First-principles data

Compound  Space group  Case  Functional  Remark  Result
OH-terminated m-ZrO$_{2}$($\bar{1}$11) (4.5 bridging OH nm⁻²)  -  surface O atom (bonded to Zr, and to Hf of the adsorbate; accepting an H bond from O; 0.4 Å above the adsorbate-free surface's top heavy atom) beside the adsorbed product of the step O-H* + Hf(NMe2)4 → O-Hf(NMe2)3* + HNMe2, coverage = 0.75/nm2  r²SCAN+rVV10  the product may have lower forms  bond length O-Zr 2.08 Å; bond length O-Hf (to the adsorbate) 1.90 Å; hydrogen-bond length from H to its acceptor (accepted from O) 2.08 Å
hexagonal La$_{2}$O$_{3}$  P$\bar{3}$m1  La-site Zr paired with an O interstitial, charge -1, C3 but nearly C3v symmetry  RPBE at r²SCAN's lattice  -  bond length O-Zr (at the defect) 1.935 Å